Formula; Space group; Theory; Remark; Result
Te₄AsP₃Se₂; Cm, #8; B1WC; doubtful: it includes the strain energy of another functional's geometry; excess enthalpy over a mechanical mixture of R3̄m Te₂As₂Se and R3̄m Te₂P₂Se 3.332 meV atom⁻¹
Mo2RhNi; Pmmm; MACE-MPA-0 (machine-learned potential); -; average volume per atom 14 Å^3/atom
MoAl; P4/mmm; DFT (PBEsol); -; average volume per atom 15 Å^3/atom
TaHfN; Cmmm, #65; PET-OMAD-S (machine-learned potential); -; bulk elastic modulus 227 GPa